Calculated properties

r2SCAN predicts that C on Al's site in Al7BN8 (Cm) (an ordered alloy, on the 4b site with 4 N neighbours at a mean 1.90 Å) has a dNN(C–N) at q = -3 of 1.29 Å and an off-centre displacement of the C atom at charge -3 of 1.91 Å.